Computed values

1. clean Al(111) + 4.8 F/nm², recoil ejection of AlF from the surface, outward-normal kick to the whole AlF group incl. shared ligands, 8 Al-Al and 1 F-Al bonds to the surface, Al 4.36 Å below the highest atom, 0.83 nm² cell, 0 K, single trajectory at 5.486 eV recoil: r²SCAN molecular dynamics change in AlF height from 0 to 12.57 fs 0.58 angstrom, change in AlF height from 0 to 25 fs 1.08 angstrom, change in AlF height from 0 to 38.59 fs 1.50 angstrom, change in AlF height from 0 to 59.81 fs 2.01 angstrom, change in AlF height from 0 to 88.81 fs 2.54 angstrom, change in AlF height from 0 to 118.23 fs 3.00 angstrom